Simulation summary

Within PBEsol+D3(BJ), tetragonal O8 Si3 Sn1 [P-4m2, #115] (remark: doubtful: it includes the strain energy of another functional's geometry) is found to have an excess enthalpy over a mechanical mixture of Fd-3m SiO2 and Fd-3m SnO2 of 27.73 meV per atom.